Q: What does OFR2 give for SrPbHf2O6 (Pmma, #51) (ordered Pmma structure with 67% unlike-atom pairs)?
A: The median optical transition energy is 6.947 eV.

Task: estimate the r2SCAN+rVV10 result for WSCl4 (P-1, #2).
Answer: median optical transition energy 4.792 eV

Q: What does r2SCAN+D3(BJ) give for 4H-SnS2 (P6_3mc, #186) (at 4 gigapascals)?
A: The median optical transition energy is 5.764 eV.

Task: estimate the r2SCAN meta-GGA result for Sb2Te3 (I4_1md, #109) (remark: doubtful: it relaxed to a cell whose proportions differ from the given one's by over 8%).
Answer: median optical transition energy 2.651 eV

Task: estimate the evGW0@PBEsol result for Pb3CdSe4 (Amm2, #38) (at 3 gigapascals).
Answer: median optical transition energy 3.151 eV

Q: What does DSH give for Cu2AlBS4 (C2)?
A: The median optical transition energy is 8.121 eV.

Task: estimate the r2SCAN meta-GGA result for PbMg2Cl6 (P-31m) (+1.12% shear strain between [1-100] and [11-20]).
Answer: median optical transition energy 9.758 eV, strain energy E_s 0.169 meV atom⁻¹ and stress in shear 0.197 GPa

Q: What does r2SCAN+D3(BJ) give for GaAlO3 (Cmc2_1, #36)?
A: The median optical transition energy is 11.79 eV.

Q: What does r2SCAN meta-GGA give for ZnO2 (Pa-3, #205) ([110] axis strained uniaxially by +2%)?
A: The median optical transition energy is 9.991 eV, the strain energy E_s is 2.115 meV atom⁻¹ and the uniaxial stress (+ tensile, − compressive) is 3.520 GPa.

Q: What does HSE06+BSE give for TlGaCl6 (C2, #5)?
A: The median optical transition energy is 8.062 eV.

Task: estimate the r2SCAN meta-GGA result for tetragonal CsSnBr3.
Answer: median optical transition energy 4.285 eV

Q: What does HLE17 give for Ca2BiSbO6 (R-3, #148)?
A: The median optical transition energy is 7.306 eV.

Q: What does r2SCAN meta-GGA give for Ge2Sn2STe3 (P4mm, #99)?
A: The median optical transition energy is 1.554 eV.

Task: estimate the LAK result for GeZrO3 (P4mm, #99).
Answer: median optical transition energy 6.869 eV

Task: estimate the G0W0+BSE result for Al3AsS3 (Cm, #8).
Answer: median optical transition energy 6.248 eV

Q: What does DFT (PBEsol) give for Rb2KYF6 (Fm-3m)?
A: The median optical transition energy is 14.81 eV.